Simulation summary

Within LAK, NbZrCN (space group P4/mmm, no. 123) is found to have an average DOS within approximately ±0.2 eV of the Fermi level of 0.382 states/eV per atom and a Fermi-surface average of v_F of 7.493 10⁵ m/s.
AlB2-type ZrB2 (strained +3% in shear between [0001] and [1-100]) was studied in optB86b-vdW, where its average DOS within approximately ±0.2 eV of the Fermi level equals 0.109 states/eV per atom, its elastic strain energy equals 7.268 meV per atom and its shear stress τ equals 7.618 GPa.